crystal	symmetry	case	lab value	functional	result
T-phase BFO	-	+1.6% biaxial strain in the (001) plane, other dimensions held	BiFeO3 (perovskite): saturation moment per atom = 0.01 μB (in a saturating field, 5 K, weak ferromagnetism of canted antiferromagnet, epitaxial film, SQUID magnetometry)	mBJ	net magnetic moment μ 0.00 μ_B/atom
AuAg2In2	Aea2, No. 41	at 2 GPa	-	r2SCAN	mean atomic volume 20.8 Å3/atom